crystal	symmetry	system	functional	remark	result
Ba2Mg2Ga	P-1	gallium-site aluminum, 1 of 6 replaced	HISS	-	N(E) within ~0.4 eV of EF 0.528 states/eV per atom
LiAg3Ru2O6(010) slab	C2/m	8.9-Å-thick slab	PBEsol	-	net magnetic moment μ 0.17 Bohr magnetons per atom
NiAlNO	P4/nmm	-	LDA	doubtful: it includes the strain energy of another functional's geometry	E_f -1.51 eV per atom
MnPtNi2	I-4m2	Cu substituting for Pt, 1 in 8	r2SCAN	-	N(E) within ~0.4 eV of EF 0.905 states/eV per atom; spin polarization ratio near the Fermi energy -45.93 %; total spin moment per cell 10.44 Bohr magnetons; maximum site-projected spin moment 3.841 Bohr magnetons
Zr8CN7	P4/mmm	neutral nitrogen-site vacancy (site 3 of 4), 32 atoms/cell	HSE06	-	N(E) within ~0.4 eV of EF 0.272 states/eV per atom
Ba2HgO2Br2	C2/m	Te substituting for Br, 1 in 8	r2SCAN	-	total spin moment per cell 1 Bohr magnetons; maximum site-projected spin moment 0.599 Bohr magnetons
ordered NbWS2.5Te1.5	Pm	niobium-site tantalum (4-fold site), 1 of 4 replaced	rVV10	-	lattice constant a 5.946 Å; unit-cell parameter b 3.418 Å; c lattice constant 13.22 Å; avg. dopant–NN distance (4 neighbors) 2.466 Å; relative change in mean atomic volume -0.030 %
La2Cu3AuAs4	P-4m2	neutral La vacancy, 40-atom cell, from the pure elements	PET-OMAD-S (machine-learned potential)	-	formation enthalpy 3.35 eV
ordered Mg2In2.5Ga0.5	P-1	-	r2SCAN	-	N(E) within ~0.4 eV of EF 0.365 states/eV per atom
Zr3Rh2AuAl3(10-10) slab	P-62m	6.3-Å-thick slab	HSE06	-	calculated band gap 0.00 eV
MgLaRu	P31m	neutral lanthanum-site vacancy, pure-element reservoirs, 27-atom supercell	r2SCAN	-	formation enthalpy 3.60 eV
CrPd4	I4/m	-	r2SCAN	not the ground state	N(E) within ~0.2 eV of EF 1.137 states/eV per atom; spin polarization ratio near the Fermi energy 71.13 %; maximum site-projected spin moment 3.489 Bohr magnetons